Simulation summary

PBE run on ZnSiS3 (R3c) finished: lattice parameter a = 6.078 Å, c lattice constant = 16.25 Å, crystallographic density Dx = 3.635 g cm⁻³, avg. NN distance rNN = 2.297 Å, minimum first-shell distance around Si = 2.267 Å, distance from silicon to the furthest atom in its first coordination sphere = 2.495 Å